Computed values

- Y$_{4}$CoAu$_{3}$ [P4/mmm, no. 123]: r²SCAN unscreened plasma energy of free electrons 4.72 eV, least unscreened plasma energy over polarisations 4.06 eV, lowest plasmon 12.30 eV, plasmonic quality −ε1/ε2 at 633 nm 0.25, sunlight absorbed by an opaque piece 42 %, daylight through a 10 nm film 47 %